| formula | space group | system | functional | remark | surface energy [J/m2] |
|---|---|---|---|---|---|
| GaBe2La2Ge(10-14) | P63mc | - | r2SCAN meta-GGA | - | 1.09 |
| dry ice (CO2) | - | (201) surface | r2SCAN meta-GGA | - | 0.07 |
| Hf2Si(013) | Fddd | - | r2SCAN meta-GGA | - | 2.20 |
| WSi | P4/nmm | (110) surface | r2SCAN meta-GGA | - | 2.47 |
| TaBiO5(111) | Cc | - | r2SCAN meta-GGA | may be polar | 0.84 |
| HfSr2S3(21-30) | P63/mmc | - | r2SCAN+rVV10 | - | 0.88 |
| SnCu3Li7Na4Te9(710) | C2221 | - | r2SCAN meta-GGA | - | 0.30 |
| RbK5Si6B18 | P3m1 | (01-13) surface | r2SCAN meta-GGA | may be polar | 1.41 |